Simulation summary

With WC, we obtain for Ge$_{4}$Rh(10$\bar{1}$0) surface (space group P3$_{1}$21) (14.3 Å film) (remark: doubtful: it includes the strain energy of another functional's geometry) a surface energy of 1.19 J/m². Calculations on ordered In$_{0.5}$Ga$_{0.5}$S(100) surface (space group C2/c) (11.7 Å film) with PET-OMAD-S (machine-learned potential) yield a surface energy of 0.07 J/m². With HSE06, we obtain for the (001) surface of MoSi2O6 (space group C2/c) (7.3 Å film) a surface energy of 1.86 J/m². With PBEsol, we obtain for CeRuSi$_{3}$(100) surface (space group I4mm) (4.1 Å film) a surface energy of 1.65 J/m².